ωB97M-V//r²SCAN+rVV10 gives O$_{2}$ on the (101) surface of α-cristobalite SiO$_{2}$ carrying 4.9 Si–CH$_{3}$ groups per nm² (coverage 0.61 per nm², reacted: CH3O2 (with CH3 from the surface, on Si)) (remark: not checked against measurements; other products may be lower) a reactive adsorption energy from the gas (negative if exothermic) of -1.81 eV.
r²SCAN+rVV10 gives adsorbed SiCl(CH3)3 on the bare (100) facet of TiN (coverage 0.86 per nm², reacted: split into SiC3H9 (on N and Ti) and Cl (on Ti), 1 Si-Cl bond opened) (remark: this method missed its lab check; other products may be lower) a reactive adsorption energy from the gas (negative if exothermic) of -1.43 eV.
r²SCAN+rVV10 predicts that ZnMe2 adsorbed on Si(100)-(2×1), with one H on each dimer atom (coverage 0.85 per nm², reacted: split into ZnCH3 (on Si) and CH3 (on Si), 1 Zn-C bond opened) (remark: not checked against measurements; other products may be lower) has a reactive adsorption energy from the gas (negative if exothermic) of -0.60 eV.
HSE06-D3//r²SCAN+rVV10 gives F$_{2}$ adsorption complex on hydroxylated m-HfO$_{2}$($\bar{1}$11) (2.3 terminal OH/nm², 2.3 bridging OH/nm², 2.3 H$_{2}$O/nm²) (coverage 0.76 per nm², reacted: split into 2 × F (on Hf), 1 F-F bond opened) (remark: not checked against measurements; other products may be lower) a reactive adsorption energy from the gas (negative if exothermic) of -3.62 eV.
r²SCAN+rVV10 gives WCl$_{6}$ on Ru(0001) precovered with 0.25 ML O in hcp sites, (2×2) cell (coverage 0.99 per nm², reacted: split into WCl4 (on O and Ru) and 2 × Cl (on Ru), 2 W-Cl bonds opened) (remark: not checked against measurements) a reactive adsorption energy from the gas (negative if exothermic) of -6.18 eV.
ωB97M-V//r²SCAN+rVV10 predicts that Zr(NMe2)4 adsorbed on hydroxylated anatase TiO2(001), with 4.7 terminal OH per nm² (coverage 0.78 per nm², reacted: ZrC8H26N4 (with H2 from the surface, on O)) (remark: not checked against measurements; the real surface's reconstruction is left out; other products may be lower) has a reactive adsorption energy from the gas (negative if exothermic) of -3.89 eV.
rev-vdW-DF2//r²SCAN+rVV10 predicts that NF$_{3}$/α-Al$_{2}$O$_{3}$(0001) (clean surface) (coverage 0.73 per nm², reacted: split into NO (with O from the surface, unbound) and 3 × F (on Al), 3 F-N bonds opened) (remark: not checked against measurements; other products may be lower) has a reactive adsorption energy from the gas (negative if exothermic) of -6.61 eV.
r²SCAN+rVV10 gives (benzene)(1,3-cyclohexadiene)ruthenium adsorbed on Mo(110), with half a layer of O in threefold hollows (2×1) (coverage 0.89 per nm², reacted: split into RuC6H8 (on Mo and O) and C6H6 (unbound), 6 Ru-C bonds opened) (remark: not checked against measurements; other products may be lower) a reactive adsorption energy from the gas (negative if exothermic) of -2.25 eV.
ωB97M-V//r²SCAN+rVV10 gives HBr adsorbed on hydroxylated wurtzite ZnO(10$\bar{1}$0), with 3.0 terminal OH, 3.0 bridging OH and 3.0 H$_{2}$O per nm² (coverage 0.75 per nm², reacted: split into Br (unbound) and H (on O), 1 Br-H bond opened) (remark: not checked against measurements) a reactive adsorption energy from the gas (negative if exothermic) of -1.36 eV.